| Formula | Symmetry | Case | Method | Result |
|---|---|---|---|---|
| Cs2LiVS4 | Fddd, No. 70 | under uniaxial strain of -1.2% in the [010] direction | GGA-PBEsol | longest distance from Cs to its first shell of neighbours 3.806 Å; mean transverse strain 0.341 % |
| AgCu2In | F-43m, No. 216 | - | rev-vdW-DF2 | volume 16.1 Å³ per atom |
| CaCdGe | P-62m | - | PET-OMat-S (machine-learned potential) | volume 23.8 Å³ per atom |
| Zr2TiSSe5 | Cm | -1% uniaxial strain along [010] | LDA | calculated band gap 0.00 eV |